DFT results

Formula; Space group; measured; Functional; Remark; Result
orthorhombic BeTe (beryllium telluride); Pnma, #62; -; DFT-r2SCAN; -; net spin moment 0.00 μB/atom
cubic K2Ba2S3; I2_13, #199; -; DFT-r2SCAN; -; E_f -1.86 eV per atom
cubic TaV6Ir; Pm-3, #200; -; DFT-r2SCAN; -; net spin moment 0.00 μB/atom
trigonal CrAlSi; P3_212, #153; -; DFT-r2SCAN; -; bulk modulus K 170 GPa
tetragonal AgGaTe2 (silver gallium telluride); I-42d, #122; band gap 1.32 eV (chalcopyrite, direct), band gap 1.32 eV (chalcopyrite, 300 K), density 6.05 g/cm³ (chalcopyrite, X-ray); HSEsol; -; "calculated minimum direct band gap 1.21 eV; calculated Eg (with SOC) 0.98 eV; calculated density 6.05 g/cm³; energy relative to the most stable decomposition products -56 meV per atom"
hexagonal Pt2Al2Sn; P6_3/mmc, #194; -; DFT-r2SCAN; -; "calculated density 10.16 g/cm³; E_coh 5.21 eV per atom; density of states at the Fermi energy 0.313 per eV per atom"
tetragonal Li2ZnCl4 (lithium tetrachlorozincate); I-4, #82; -; DFT-PBE; -; calculated minimum direct band gap 4.72 eV
M'-erbium tantalate; -; -; DFT-r2SCAN; 4f levels left out; calculated minimum direct band gap 4.98 eV
hexagonal RbBr3 (rubidium tribromide); P6_222, #180; -; DFT-r2SCAN; -; net spin moment 0.00 μB/atom
tetragonal Co2RhPt2; I4mm, #107; -; DFT-r2SCAN; -; net spin moment 1.18 μB/atom
cubic K2LiRhF6; Fm-3m, #225; -; DFT-r2SCAN; -; cell volume per atom 12.9 Å³ per atom
trigonal LaYCu2Ge2; P-3m1, #164; -; DFT-r2SCAN; -; "calculated density 6.75 g/cm³; energy relative to the most stable decomposition products -6 meV per atom; E_coh 4.69 eV per atom; density of states at the Fermi energy 0.25 per eV per atom"
hexagonal BaCuP; P6_3/mmc, #194; -; DFT-PBE; -; cell volume per atom 23.6 Å³ per atom
hexagonal Y3CuAl3Ge2; P-62m, #189; -; DFT-r2SCAN; -; E_f -0.73 eV per atom
Cs2GeI4Br2; I4/mmm; -; DFT-HSE06; -; calculated band-gap energy 0.29 eV
orthorhombic K2ZnS2; Ibam, #72; -; DFT-r2SCAN; -; E_f -1.27 eV per atom